Simulation summary

Compound; Space group; Theory; Refractive index at 589 nm (across c); Refractive index at 589 nm (along c)
AgCuHgSiSe₄; No. 82; r2SCAN shifted to the HSE06 gap; 3.24; 3.15
BaIr4In2Sn4; I-42m; r2SCAN shifted to the HSE06 gap with spin–orbit coupling; 4.75; 5.18